[ωB97M-V/SMD//B3LYP-D4] the aqueous cleavage of the Si-O bond of Si(OH)2F-OSi(OH)3 (a cluster model of SiO2) by OH⁻, no further explicit waters, etchant at 1 mol/L, associative path (remark: this method missed its lab check; with so few waters the separated reactants lie too high, so the etchant seems too reactive): Gibbs energy of the reactant complex relative to the separated reactants (25 °C) = -77.3 kJ/mol, Gibbs energy of the first transition state relative to the separated reactants (Si-O forms and H transfer, 25 °C) = -44.1 kJ/mol, Gibbs energy of the intermediate relative to the separated reactants (adduct, 25 °C) = -85.4 kJ/mol, Gibbs energy of the second transition state relative to the separated reactants (Si-O breaks, 25 °C) = -46.9 kJ/mol, Gibbs energy of the product complex relative to the separated reactants (25 °C) = -61.2 kJ/mol
[DLPNO-CCSD(T)/CBS//B3LYP-D4 plus ωB97M-V/SMD solvation] cleavage of the Si–Si bond in the Si cluster model Si(SiH3)(OH)2-SiH3 by HF in water, 3 additional explicit water molecules, 1 M etchant, associative mechanism (remark: this method missed its lab check): Gibbs energy of the reactant complex relative to the separated reactants (25 °C) = 20.8 kJ/mol, Gibbs energy of the first transition state relative to the separated reactants (Si-F forms and 2 H transfers, 25 °C) = 71.6 kJ/mol, Gibbs energy of the intermediate relative to the separated reactants (adduct, 25 °C) = 47.7 kJ/mol, Gibbs energy of the second transition state relative to the separated reactants (Si-Si breaks and 2 H transfers, 25 °C) = 82.8 kJ/mol, Gibbs energy of the product complex relative to the separated reactants (25 °C) = -113.3 kJ/mol
[DLPNO-CCSD(T)/CBS//B3LYP-D4 plus ωB97M-V/SMD solvation] aqueous cleavage of the Si-N bond of Si(OH)3-NH2 (a cluster model of silicon nitride) by NH2OH (by its O), 3 additional explicit water molecules, 1 M etchant, associative mechanism (remark: this method missed its lab check): Gibbs energy of the reactant complex relative to the separated reactants (25 °C) = 26.5 kJ/mol, Gibbs energy of the first transition state relative to the separated reactants (Si-O forms, 25 °C) = 55.6 kJ/mol, Gibbs energy of the first intermediate relative to the separated reactants (adduct, 25 °C) = 25.1 kJ/mol, Gibbs energy of the second intermediate relative to the separated reactants (adduct, 25 °C) = -3.1 kJ/mol, Gibbs energy of the third transition state relative to the separated reactants (Si-N breaks, 25 °C) = 19.4 kJ/mol, Gibbs energy of the product complex relative to the separated reactants (25 °C) = -20.8 kJ/mol
[ωB97M-V/SMD//B3LYP-D4] aqueous-phase reaction of H2O2 with the aluminum silicate model cluster Al(OH)2(H2O)–OSi(OH)3 that breaks the Al–O bond but preserves the O–O bond, 1 M etchant, 3 more waters treated explicitly, bond from the metal to the incoming group forms first (remark: this method missed its lab check; includes the metal's uptake of water; the metal may hold too few waters; forms with a further bridge, which can be much lower, were left out): Gibbs energy of the reactant complex relative to the separated reactants (25 °C) = -7.7 kJ/mol, Gibbs energy of the first transition state relative to the separated reactants (Al-O forms, 25 °C) = 3.5 kJ/mol, Gibbs energy of the first intermediate relative to the separated reactants (with the bond whole and a new group other than water on the metal, 25 °C) = 2.0 kJ/mol, Gibbs energy of the second transition state relative to the separated reactants (H transfer, 25 °C) = 18.0 kJ/mol, Gibbs energy of the second intermediate relative to the separated reactants (with the bond whole and a new group other than water on the metal, 25 °C) = 5.7 kJ/mol, Gibbs energy of the third transition state relative to the separated reactants (H transfer, 25 °C) = 39.7 kJ/mol